Calculated properties

* interstitial H near the interface of pseudomorphic In0.5Ga0.5P on GaAs(001), 5.3 Å into the In0.5Ga0.5P from interface 1, bonded to 1 P at charge +1, bonded to 1 Ga at charge -1: DFT-r2SCAN (remark: one site in one model; a metastable level in HSE06; its depth differs with its charge; the same calculation in HSE06 missed its lab check) thermodynamic charge transition level ε(0/-1) referenced to the GaAs valence band maximum 0.32 eV
* an As vacancy with added H near the interface of Al2O3 on As-terminated GaAs(001), 0.7 Å into the GaAs from interface 1, the upper As-terminated (001) face of GaAs against Al2O3: DFT-HSE06 (remark: one site in one model; one charge is only metastable; its depth differs with its charge; this method missed its lab check) thermodynamic charge transition level ε(+2/0) referenced to the GaAs valence band maximum -0.25 eV, thermodynamic charge transition level ε(+1/0) referenced to the GaAs valence band maximum -1.12 eV
* O-vacancy defect near the interface between HfO2 and GaAs(110), 4.2 Å deep in a-HfO2 from interface 1 (top (110) surface of GaAs), 4-fold Hf-coordinated site: HISS (remark: one site in one model; a metastable level in HSE06; includes a wider rearrangement of the stack; not converged with the cell's size; the same calculation in HSE06 missed its lab check) thermodynamic charge transition level ε(+1/0) referenced to the GaAs valence band maximum 0.25 eV